We ran G0W0@ωB97X-D3(BJ)//ωB97X-D3(BJ) on gaseous BCl2(hmds) (name: (bis(trimethylsilyl)amino)dichloroborane) (remark: not checked against measurements) and found that its BE of occupied level 18 (levels counted from the highest, degeneracies grouped) is 22.2 eV, its BE of occupied level 19 (levels counted from the highest, degeneracies grouped) is 23.1 eV, its BE of occupied level 20 (levels counted from the highest, degeneracies grouped) is 24.9 eV, its BE of occupied level 21 (levels counted from the highest, degeneracies grouped) is 25.2 eV and its BE of occupied level 22 (levels counted from the highest, degeneracies grouped) is 26.6 eV. We ran G0W0@ωB97X-D3(BJ)//ωB97X-D3(BJ) on gaseous C2F5CH2OH (name: 2,2,3,3,3-pentafluoro-1-propanol) (remark: not checked against measurements) and found that its BE of occupied level 18 (levels counted from the highest, degeneracies grouped) is 38.8 eV and its BE of occupied level 20 (levels counted from the highest, degeneracies grouped) is 40.1 eV.